First-principles data

r2SCAN on r2SCAN+rVV10 geometries run on bare Si(100), with buckled dimers (p(2×2)), intact adsorbed SiMe3(OH), coverage 0.85 per nm² (remark: at best metastable, as a reacted form is lower) finished: adsorbate-induced vacuum level shift relative to the adsorbate-free surface = -1.18 eV